Computed values

* (101)-oriented alpha-cristobalite SiO$_2$ with 4.9 Q3 Si-OH surface sites per nm², band of the O-H stretch of hydrogen-bonded OH bonded to Si (the lower in wavenumber of 2 such; one mode per cell) at the reacting site before the step Ta-O-H* + HfCl4 → Ta-O-HfCl3* + HCl (earlier: TaCl5 binds at O-H and loses Cl as HCl, then H2O replaces the grafted group's Cl with OH, releasing HCl (four times)), computational cell 1.6 nm² in area: r2SCAN+rVV10 mean length of the stretching bonds 0.997 Å, Cartesian force constant between the bond's two atoms (along the bond) 34.1 eV/Å², hydrogen-bond length from H to O 1.64 Å